Calculated properties

Co/Si-terminated CoSi(100) with one Co atom 3.0 Å below the surface replaced by Zr | rev-vdW-DF2 | height of Zr relative to the top atomic plane of the clean surface: -2.50 Å | distance of Zr from the ideal lattice position: 0.58 Å | closest zirconium–cobalt contact distance: 2.51 Å | closest zirconium–silicon contact distance: 2.56 Å | Bader charge of the zirconium atom: 1.32 e | maximum host-atom displacement: 0.94 Å
substitutional Zr at a site 1.2 Å below the Cu(110) surface | rev-vdW-DF2 | height of Zr relative to the top atomic plane of the clean surface: -0.85 Å | distance of Zr from the ideal lattice position: 0.31 Å | closest zirconium–copper contact distance: 2.60 Å | Bader charge of the zirconium atom: 1.36 e | maximum host-atom displacement: 0.32 Å